Simulation summary

At the PBEsol+DMFT at 600 K, paramagnetic level, the yttrium chromium oxide YCrO₃ (Pnma) (double counting: following, kelvin: 600) shows a paramagnetic DFT+DMFT gap of 2.6 eV, a DMFT long-time local moment along one axis in the paramagnetic state, maximum over sites of 2.9 Bohr magnetons and a largest DMFT instantaneous on-site magnetic moment (z component) of 3.03 Bohr magnetons.
At the PBEsol+DMFT at 600 K, paramagnetic level, MnSiF₆ (R3̄) (double counting: following, kelvin: 600) shows a paramagnetic DFT+DMFT gap of 7.9 eV, a DMFT long-time local moment along one axis in the paramagnetic state, maximum over sites of 4.9 Bohr magnetons and a largest DMFT instantaneous on-site magnetic moment (z component) of 4.94 Bohr magnetons.
At the PBEsol+DMFT at 600 K, paramagnetic level, the magnesium aluminum chromium oxide MgAlCrO₄ (Imma) (double counting: following, kelvin: 600) shows a paramagnetic DFT+DMFT gap of 3.2 eV, a DMFT long-time local moment along one axis in the paramagnetic state, maximum over sites of 2.9 Bohr magnetons and a largest DMFT instantaneous on-site magnetic moment (z component) of 3.08 Bohr magnetons.
According to PBEsol+DMFT at 600 K, paramagnetic, Sr2Mn3As2O2 (I4/mmm) (double counting: following, kelvin: 600) has a paramagnetic DFT+DMFT gap of 1.2 eV, a DMFT long-time local moment along one axis in the paramagnetic state, maximum over sites of 4.7 Bohr magnetons and a largest DMFT instantaneous on-site magnetic moment (z component) of 4.76 Bohr magnetons.